Computed values

| Crystal | Symmetry | Method | Remark | Result |
|---|---|---|---|---|
| MnNi5 | Cmmm, No. 65 | DFT (r2SCAN) | the crystal is unstable | energy liberated by reaction with solid Al 1.76 eV per Al atom |
| calcium nickel nitride | P4_2/mmc, No. 131 | DFT (r2SCAN) | - | energy liberated by reaction with solid Al 1.70 eV per Al atom; first-step mass gain due to Al uptake 12.0 % |
| Bi2CaLa2 | Pnma, No. 62 | DFT (r2SCAN) | the crystal is unstable | energy liberated by reaction with solid Al 1.54 eV per Al atom |
| Sc4In2O | I4/mmm | DFT (r2SCAN) | the crystal is unstable | energy liberated by reaction with solid Al 0.74 eV per Al atom |
| Au2Ca2Pb | P4/mbm, No. 127 | DFT (r2SCAN) | - | energy liberated by reaction with solid Al 0.48 eV per Al atom; first-step mass gain due to Al uptake 5.3 % |
| C40 tantalum disilicide | - | DFT (r2SCAN) | - | energy liberated by reaction with solid Al 0.03 eV per Al atom; first-step mass gain due to Al uptake 34.1 % |
| VSbO4 | I41md | DFT (r2SCAN) | - | energy liberated by reaction with solid Al 5.27 eV per Al atom; first-step mass gain due to Al uptake 3.8 % |
| La2Zr2O7 | Fd-3m | DFT (r2SCAN) | - | energy liberated by reaction with solid Al 0.54 eV per Al atom; first-step mass gain due to Al uptake 23.6 % |
| Nb4O5 | P4_2/nmc, No. 137 | DFT (r2SCAN) | the crystal is unstable | energy liberated by reaction with solid Al 2.37 eV per Al atom |
| A15 AlMo3 | Pm-3n, No. 223 | DFT (r2SCAN) | - | energy liberated by reaction with solid Al 0.44 eV per Al atom; first-step mass gain due to Al uptake 60.0 % |
| In4MgSc3 | I4/mmm, No. 139 | DFT (r2SCAN) | the crystal is unstable | energy liberated by reaction with solid Al 0.48 eV per Al atom |
| GeNbTe6 | C2/m | DFT (r2SCAN) | the crystal is unstable | energy liberated by reaction with solid Al 2.01 eV per Al atom |
| MnSi2Tb | Cmcm, No. 63 | DFT (r2SCAN) | - | energy liberated by reaction with solid Al 0.20 eV per Al atom; first-step mass gain due to Al uptake 20.0 % |
| C15Mn5Y12 | P-62m, No. 189 | DFT (r2SCAN) | - | energy liberated by reaction with solid Al 0.50 eV per Al atom; first-step mass gain due to Al uptake 33.7 % |
| lanthanum oxytelluride | I4/mmm, No. 139 | DFT (r2SCAN) | - | energy liberated by reaction with solid Al 0.04 eV per Al atom; first-step mass gain due to Al uptake 32.9 % |
| GeN3Ti4 | P6_3/mmc, No. 194 | DFT (r2SCAN) | the crystal is unstable | energy liberated by reaction with solid Al 0.91 eV per Al atom |
| As4La3Th | Cmmm, No. 65 | DFT (r2SCAN) | - | energy liberated by reaction with solid Al 0.00 eV per Al atom; first-step mass gain due to Al uptake 0.0 % |
| Al4Ca2CuGe2 | I4/mmm, No. 139 | DFT (r2SCAN) | the crystal is unstable | energy liberated by reaction with solid Al 0.68 eV per Al atom |
| ScZr2In | I4/mmm | DFT (r2SCAN) | the crystal is unstable | energy liberated by reaction with solid Al 1.82 eV per Al atom |
| In2Sc5Si | I4/mcm, No. 140 | DFT (r2SCAN) | the crystal is unstable | energy liberated by reaction with solid Al 0.72 eV per Al atom |
| BiLa3O6 | R-3, No. 148 | DFT (r2SCAN) | the crystal is unstable | energy liberated by reaction with solid Al 5.96 eV per Al atom |
| Co3Ni | P6_3/mmc, No. 194 | DFT (r2SCAN) | - | energy liberated by reaction with solid Al 1.45 eV per Al atom; first-step mass gain due to Al uptake 3.8 % |
| C40 niobium disilicide | P6_222, No. 180 | DFT (r2SCAN) | - | energy liberated by reaction with solid Al 0.11 eV per Al atom; first-step mass gain due to Al uptake 54.3 % |